Ir2 Ru1 (Immm) was studied in r2SCAN+rVV10, where its electronic density of states near the Fermi level (within about 0.4 eV) equals 0.865 states/eV per atom.